First-principles data

With PW91, we obtain for Pb3ZrTi2O9 in P4mm (+0.5% uniaxial strain along [001]) a hole mass (harmonic mean over directions) of 0.493 m_e.